First-principles data

1. In$_{4}$Al$_{2}$Sb$_{3}$As$_{3}$ in P$\bar{4}$m2, #115, with the lattice vectors of In$_{4}$Ga$_{2}$Sb$_{3}$As$_{3}$: DFT (PBEsol) Hill shear modulus 25.25 GPa, modulus of elasticity (Hill average) 65.37 GPa, stiffness matrix element C11 91.21 GPa, stiffness matrix element C12 26.82 GPa, stiffness matrix element C13 41.25 GPa, stiffness matrix element C33 75.47 GPa
2. U$_{3}$RuRh$_{2}$Sn$_{3}$ in P$\bar{6}$, #174, +0.5% (0001) biaxial strain: DFT (r2SCAN) mean density of states in a window of roughly ±0.2 eV centred on E$_{F}$ 0.891 states/eV per atom, spin polarization ratio near the Fermi energy 57.75 %, max. atomic spin moment m$_{s}$ 2.128 μ_B, E$_{strain}$ 0.421 meV atom⁻¹, avg. in-plane stress (+ = tension) 0.782 GPa
3. Sc$_{2}$InSe in R$\bar{3}$m, #166, uniaxially strained by +3% along [11$\bar{2}$0], zero transverse strain: DFT (PBEsol) mean density of states in a window of roughly ±0.2 eV centred on E$_{F}$ 0.568 states/eV per atom, mean magnitude of the group velocity on the Fermi surface 3.733 10⁵ m/s, E$_{strain}$ 6.928 meV atom⁻¹, uniaxial stress σ (positive in tension) 3.355 GPa
4. strontium subnitride (Sr$_{2}$N) in R$\bar{3}$m, #166: rev-vdW-DF2 mean density of states in a window of roughly ±0.2 eV centred on E$_{F}$ 0.337 states/eV per atom, mean magnitude of the group velocity on the Fermi surface 4.500 10⁵ m/s